{"compound": "Bi3 La10 Sb3", "space_group": "#189", "method": "r²SCAN+rVV10", "size of the Sb NMR quadrupolar coupling CQ [MHz]": 74.6, "highest Sb NQR frequency [MHz]": 20.2}
{"compound": "Ba1 H2 Se1 Sr1", "space_group": "#63", "method": "r2SCAN", "size of the Sr NMR quadrupolar coupling CQ [MHz]": 17.8, "highest Sr NQR frequency [MHz]": 2.94, "Vzz at the H nucleus [×10²¹ V/m²]": 0.11, "EFG asymmetry parameter η at the H site": 0.23, "size of the H NMR quadrupolar coupling CQ [MHz]": 0.0076, "highest H NQR frequency [MHz]": 0.0062}
{"compound": "B2 Co1 O6 Sr2", "space_group": "#12", "method": "r²SCAN+U", "size of the Co NMR quadrupolar coupling CQ [MHz]": 100, "highest Co NQR frequency [MHz]": 20.9, "Vzz at the B nucleus [×10²¹ V/m²]": 2.65, "EFG asymmetry parameter η at the B site": 0.04, "size of the B NMR quadrupolar coupling CQ [MHz]": 2.60, "highest B NQR frequency [MHz]": 1.30}
{"compound": "Ca1 Pd2 Sn1", "space_group": "#59", "method": "r2SCAN", "size of the Pd NMR quadrupolar coupling CQ [MHz]": 134, "highest Pd NQR frequency [MHz]": 40.0, "Vzz at the Sn nucleus [×10²¹ V/m²]": 11.8, "EFG asymmetry parameter η at the Sn site": 0.53}
{"compound": "Nb4 Ta1 Zr1", "space_group": "#12", "method": "r2SCAN", "size of the Ta NMR quadrupolar coupling CQ [MHz]": 486, "highest Ta NQR frequency [MHz]": 100}
{"compound": "Cr2 Ge1 Rb2 Se6", "space_group": "#12", "method": "r²SCAN+rVV10", "size of the Cr NMR quadrupolar coupling CQ [MHz]": 1.57, "highest Cr NQR frequency [MHz]": 0.878, "Vzz at the Ge nucleus [×10²¹ V/m²]": -0.72, "EFG asymmetry parameter η at the Ge site": 0.66, "size of the Ge NMR quadrupolar coupling CQ [MHz]": 3.43, "highest Ge NQR frequency [MHz]": 0.551}
{"compound": "Al1 Ca2 Pd4 Si3", "space_group": "#115", "method": "r2SCAN", "size of the Al NMR quadrupolar coupling CQ [MHz]": 4.24, "highest Al NQR frequency [MHz]": 1.27}
{"compound": "C7H7ClCuNO", "space_group": "#14", "method": "r²SCAN+rVV10", "size of the Cu NMR quadrupolar coupling CQ [MHz]": 31.8, "highest Cu NQR frequency [MHz]": 16.4, "Vzz at the O nucleus [×10²¹ V/m²]": -18.2, "EFG asymmetry parameter η at the O site": 0.28, "size of the O NMR quadrupolar coupling CQ [MHz]": 11.2, "highest O NQR frequency [MHz]": 3.32}
{"compound": "C13H13BrCuN2O2", "space_group": "#2", "method": "r²SCAN+rVV10", "size of the Br NMR quadrupolar coupling CQ [MHz]": 198, "highest Br NQR frequency [MHz]": 100}
{"compound": "Ga1 O8 V3 Zn2", "space_group": "#148", "method": "r²SCAN+U", "size of the Ga NMR quadrupolar coupling CQ [MHz]": 5.84, "highest Ga NQR frequency [MHz]": 2.92, "Vzz at the V nucleus [×10²¹ V/m²]": -7.82, "EFG asymmetry parameter η at the V site": 0.33, "size of the V NMR quadrupolar coupling CQ [MHz]": 9.83, "highest V NQR frequency [MHz]": 2.08}
{"compound": "Mn1 Ni1 Ru1 Zn1", "space_group": "#99", "method": "r2SCAN", "size of the Ni NMR quadrupolar coupling CQ [MHz]": 16.0, "highest Ni NQR frequency [MHz]": 8.02, "Vzz at the Ru nucleus [×10²¹ V/m²]": -2.39, "EFG asymmetry parameter η at the Ru site": 0.00, "size of the Ru NMR quadrupolar coupling CQ [MHz]": 26.6, "highest Ru NQR frequency [MHz]": 7.98}
{"compound": "Ba3 Mo1 O9 Zr2", "space_group": "#12", "method": "r²SCAN+U", "size of the Mo NMR quadrupolar coupling CQ [MHz]": 5.38, "highest Mo NQR frequency [MHz]": 1.61}
{"compound": "Zr3Cu2Zn", "space_group": "Fd-3m", "method": "r2SCAN", "size of the Cu NMR quadrupolar coupling CQ [MHz]": 0.475, "highest Cu NQR frequency [MHz]": 0.238, "Vzz at the Zn nucleus [×10²¹ V/m²]": 0.49, "EFG asymmetry parameter η at the Zn site": 0.00, "size of the Zn NMR quadrupolar coupling CQ [MHz]": 1.44, "highest Zn NQR frequency [MHz]": 0.432}
{"compound": "Li2MgPd3O8", "space_group": "R-3m", "method": "r2SCAN", "size of the Mg NMR quadrupolar coupling CQ [MHz]": 4.28, "highest Mg NQR frequency [MHz]": 1.28}
{"compound": "Co1 Ge2 La2 Ru1", "space_group": "#115", "method": "r2SCAN", "size of the Co NMR quadrupolar coupling CQ [MHz]": 61.2, "highest Co NQR frequency [MHz]": 13.1, "Vzz at the Ru nucleus [×10²¹ V/m²]": -3.21, "EFG asymmetry parameter η at the Ru site": 0.01, "size of the Ru NMR quadrupolar coupling CQ [MHz]": 35.7, "highest Ru NQR frequency [MHz]": 10.7}
{"compound": "Sr5Ca2Mg", "space_group": "Pbam", "method": "r2SCAN", "size of the Mg NMR quadrupolar coupling CQ [MHz]": 2.73, "highest Mg NQR frequency [MHz]": 0.806}
{"compound": "Am1 Na1 S2", "space_group": "#166", "method": "r2SCAN", "size of the S NMR quadrupolar coupling CQ [MHz]": 1.54, "highest S NQR frequency [MHz]": 0.768}
{"compound": "Co2 Mn1 Ni8", "space_group": "#12", "method": "r2SCAN", "size of the Co NMR quadrupolar coupling CQ [MHz]": 19.2, "highest Co NQR frequency [MHz]": 3.87}
{"compound": "Al1 O13 Pb4 Sb3", "space_group": "#160", "method": "r2SCAN", "size of the Sb NMR quadrupolar coupling CQ [MHz]": 178, "highest Sb NQR frequency [MHz]": 53.4}
{"compound": "As1 Bi2 Y3", "space_group": "#164", "method": "r²SCAN+rVV10", "size of the As NMR quadrupolar coupling CQ [MHz]": 12.7, "highest As NQR frequency [MHz]": 6.37}
{"compound": "Ca1 Co1 P2 Ru1", "space_group": "#119", "method": "r2SCAN", "size of the Co NMR quadrupolar coupling CQ [MHz]": 15.5, "highest Co NQR frequency [MHz]": 3.33, "Vzz at the Ru nucleus [×10²¹ V/m²]": 2.15, "EFG asymmetry parameter η at the Ru site": 0.00, "size of the Ru NMR quadrupolar coupling CQ [MHz]": 23.9, "highest Ru NQR frequency [MHz]": 7.17}
{"compound": "Al2 Cr1 Ni1", "space_group": "#123", "method": "r2SCAN", "size of the Ni NMR quadrupolar coupling CQ [MHz]": 10.9, "highest Ni NQR frequency [MHz]": 5.44, "Vzz at the Al nucleus [×10²¹ V/m²]": 0.64, "EFG asymmetry parameter η at the Al site": 0.56, "size of the Al NMR quadrupolar coupling CQ [MHz]": 2.26, "highest Al NQR frequency [MHz]": 0.642}
{"compound": "C15H9BrN2O", "space_group": "#2", "method": "r²SCAN+rVV10", "size of the Br NMR quadrupolar coupling CQ [MHz]": 543, "highest Br NQR frequency [MHz]": 272}
{"compound": "Mn2ZnAl", "space_group": "P4/mmm", "method": "r2SCAN", "size of the Zn NMR quadrupolar coupling CQ [MHz]": 10.5, "highest Zn NQR frequency [MHz]": 3.16, "Vzz at the Al nucleus [×10²¹ V/m²]": 1.32, "EFG asymmetry parameter η at the Al site": 0.54, "size of the Al NMR quadrupolar coupling CQ [MHz]": 4.67, "highest Al NQR frequency [MHz]": 1.33}
{"compound": "BaNi2InSn", "space_group": "P4/nmm", "method": "r2SCAN", "size of the In NMR quadrupolar coupling CQ [MHz]": 29.2, "highest In NQR frequency [MHz]": 4.87, "Vzz at the Sn nucleus [×10²¹ V/m²]": 0.88, "EFG asymmetry parameter η at the Sn site": 0.00}
{"compound": "Lu2GeI2", "space_group": "R-3m", "method": "r²SCAN+rVV10", "size of the Ge NMR quadrupolar coupling CQ [MHz]": 0.865, "highest Ge NQR frequency [MHz]": 0.144, "Vzz at the I nucleus [×10²¹ V/m²]": 1.03, "EFG asymmetry parameter η at the I site": 0.00, "size of the I NMR quadrupolar coupling CQ [MHz]": 17.1, "highest I NQR frequency [MHz]": 5.13}
{"compound": "CsRbRu2S4", "space_group": "Cm", "method": "r²SCAN+rVV10", "size of the Rb NMR quadrupolar coupling CQ [MHz]": 9.01, "highest Rb NQR frequency [MHz]": 4.53, "Vzz at the Ru nucleus [×10²¹ V/m²]": -14.0, "EFG asymmetry parameter η at the Ru site": 0.02, "size of the Ru NMR quadrupolar coupling CQ [MHz]": 156, "highest Ru NQR frequency [MHz]": 46.8}
{"compound": "Ba1 Ge2 Ir2", "space_group": "#70", "method": "r2SCAN", "size of the Ge NMR quadrupolar coupling CQ [MHz]": 66.8, "highest Ge NQR frequency [MHz]": 10.9}
{"compound": "CaNiSi2O6", "space_group": "C2/c", "method": "r²SCAN+U", "size of the Ni NMR quadrupolar coupling CQ [MHz]": 3.42, "highest Ni NQR frequency [MHz]": 1.71, "Vzz at the Si nucleus [×10²¹ V/m²]": -4.49, "EFG asymmetry parameter η at the Si site": 0.51}
{"compound": "In1 Mg1 Pd4 Sc2", "space_group": "#123", "method": "r2SCAN", "size of the Pd NMR quadrupolar coupling CQ [MHz]": 26.4, "highest Pd NQR frequency [MHz]": 7.45, "Vzz at the In nucleus [×10²¹ V/m²]": 0.30, "EFG asymmetry parameter η at the In site": 0.00, "size of the In NMR quadrupolar coupling CQ [MHz]": 5.62, "highest In NQR frequency [MHz]": 0.937}
{"compound": "K1 Li1 S1", "space_group": "#129", "method": "r2SCAN", "size of the Li NMR quadrupolar coupling CQ [MHz]": 0.071, "highest Li NQR frequency [MHz]": 0.036, "Vzz at the S nucleus [×10²¹ V/m²]": 0.68, "EFG asymmetry parameter η at the S site": 0.00, "size of the S NMR quadrupolar coupling CQ [MHz]": 1.14, "highest S NQR frequency [MHz]": 0.572}
{"compound": "Ba1 Cr2 S3", "space_group": "#63", "method": "r2SCAN", "size of the Cr NMR quadrupolar coupling CQ [MHz]": 8.97, "highest Cr NQR frequency [MHz]": 4.65}